Simulation summary

BrMoP (R3m, no. 160), atomically thin sheet, 1-layer slab by LDA → calculated direct band gap 0.269 eV
AlAs₃GaIn, slab model of the (010) surface, approximately 10 Å in thickness, {100}-oriented with respect to the parent tetragonal axes by HSE06@PBE → calculated direct band gap 1.548 eV
2H-WTe2 (P63/mmc), sheet, 4 layers by HSE06@PBE → calculated direct band gap 1.541 eV
antifluorite lithium selenide (Fm3̄m, no. 225) by SCAN → calculated direct band gap 4.067 eV
YSbI6 (R3), sheet, 2 layers by r²SCAN+D3(BJ) → calculated direct band gap 2.924 eV
beta-gallium oxide, (001) facet, t_film = 11.4 Å by HSE06@PBE → calculated direct band gap 2.632 eV; vs experimental value: bulk Ga2O3 (β, C2/m): smallest direct gap 4.9 eV (ARPES)
AlGa₂Sb₃ (C222₁, no. 20), (110) facet, t_film = 5.8 Å by r²SCAN+D3(BJ)-ATM → calculated direct band gap 0.730 eV
cubic gallium arsenide by r²SCAN → calculated direct band gap 0.842 eV; vs experimental value: band gap 1.4 eV (cubic, 298 K)